{"compound": "Mo2WO9", "space_group": "Cmmm", "method": "PBEsol", "average distance between Mo and its 6 nearest neighbours [Å]": 1.896}
{"compound": "ordered HfMo0.5W0.5O5", "space_group": "Cm", "method": "r2SCAN", "average distance between Mo and its 6 nearest neighbours [Å]": 1.919, "average distance between W and its 6 nearest neighbours [Å]": 1.921}
{"compound": "ordered Ta0.5Nb0.5Mo0.5W0.5Se4", "space_group": "Pmm2", "method": "rev-vdW-DF2", "average distance between Mo and its 6 nearest neighbours [Å]": 2.557}
{"compound": "Cr2MoWN4", "space_group": "Fmm2", "method": "PBE", "remark": "doubtful", "average distance between Mo and its 6 nearest neighbours [Å]": 2.143}
{"compound": "ordered ReMoS1.5SeTe1.5", "space_group": "Cm", "method": "PBE+D3(BJ)", "average distance between Mo and its 6 nearest neighbours [Å]": 2.565, "average distance between Re and its 6 nearest neighbours [Å]": 2.547}
{"compound": "VTaMoNbO8", "space_group": "Cmm2", "method": "PBE", "average distance between Mo and its 6 nearest neighbours [Å]": 2.053}
{"compound": "MoW2VS8", "space_group": "Pmm2", "method": "r2SCAN+D3(BJ)", "average distance between Mo and its 6 nearest neighbours [Å]": 2.404}
{"compound": "HfTaMoNb2C5", "space_group": "Imm2", "method": "PBE", "average distance between Mo and its 6 nearest neighbours [Å]": 2.228}
{"compound": "NbMo3S3Se2Te3", "space_group": "Pm", "method": "PBE+D3(BJ)", "average distance between Mo and its 6 nearest neighbours [Å]": 2.543, "average distance between Nb and its 6 nearest neighbours [Å]": 2.666}
{"compound": "HfMoWTiO8", "space_group": "Pmmm", "method": "PBE", "average distance between Mo and its 6 nearest neighbours [Å]": 2.058}
{"compound": "ReMo3S3Se2Te3", "space_group": "Cm", "method": "PBE+D3(BJ)", "average distance between Mo and its 6 nearest neighbours [Å]": 2.551, "average distance between Re and its 6 nearest neighbours [Å]": 2.571}
{"compound": "ordered ZrMo0.5W1.5N3", "space_group": "Cm", "method": "r2SCAN", "average distance between Mo and its 6 nearest neighbours [Å]": 2.230, "average distance between W and its 6 nearest neighbours [Å]": 2.226}
{"compound": "TiMo2SnS8", "space_group": "C2/m", "method": "r2SCAN", "average distance between Mo and its 6 nearest neighbours [Å]": 2.421}
{"compound": "YTaMo2W2", "space_group": "Imm2", "method": "PBEsol", "average distance between Mo and its 6 nearest neighbours [Å]": 2.669}